Within r2SCAN, Al₃VZr₂ [R3̄m, No. 166] (magnetic ordering: ferromagnetic) (remark: doubtful: it includes the strain energy of another functional's geometry) is found to have an E_form of -0.48 eV per atom.